First-principles data

Formula & Case & Method & Remark & Thermodynamically stable charge state with E$_F$ at the 4H-SiC valence band maximum [e] & Defect charge state with the Fermi level at the conduction band edge of 4H-SiC [e] \\
\hline
F-decorated V_O near the interface of SiO$_2$ on the polar faces of 4H-polytype SiC & d = 5.0 Å into a-SiO$_2$ from interface 1, 4H-SiC(0001) Si face / a-SiO$_2$ & TASK & one site in one model; shallow levels aren't counted & 1 & -1 \\